Computed values

crystal  space group  theory  result
strontium aluminum iridium oxide Sr6AlIr2O12  C2/m, #12  r2SCAN meta-GGA  ħω_p 0.43 eV; Fermi-surface rms average of vF 1.62 ×10⁵ m/s; ρλ 557 ×10⁻¹⁶ Ω m²; lowest Drude plasma frequency 0.05 eV; maximum Drude plasma frequency 0.61 eV; ρλ product along the best axis 296 ×10⁻¹⁶ Ω m²
Ni9Ge2Si  P4/mmm, #123  r2SCAN meta-GGA  modulus of hydrostatic compression 222 GPa